Calculated properties

| Crystal | Symmetry | Case | Method | Density of states within about 0.4 eV of the Fermi level [states/eV per atom] |
|---|---|---|---|---|
| Zr2AgSe4 | I4_1/amd | gold substituting for silver (AuAg), 1 in 4 | r2SCAN | 0.434 |